Calculated properties

When the reaction TaCp(CO)4* → Ta(CO)4* + (Cp)* on Al-terminated Al3Ta(110) is calculated with rev-vdW-DF2, the Ta-C distance in the transition state (breaking bond) is 2.61 Å, the magnitude of the transition state's imaginary frequency (rigid slab) is 39 cm-1, the net Bader charge on the adsorbate in the transition state is -2.52 e and the zero-point correction to the forward barrier is -0.09 eV.
We ran rev-vdW-DF2 on the reaction Ta(N(CH3)2)* + H* → Ta* + HN(CH3)2* on N-terminated ε-TaN(10-11) (remark: the saddle is only one stage's, and another may be higher; DFT didn't follow the whole path) and found that its Ta-C distance in the transition state (breaking bond) is 3.10 Å, its N-H distance in the transition state (forming bond) is 1.03 Å, its magnitude of the transition state's imaginary frequency (rigid slab) is 99 cm-1, its net Bader charge on the adsorbate in the transition state is 0.73 e and its zero-point correction to the forward barrier is 0.10 eV.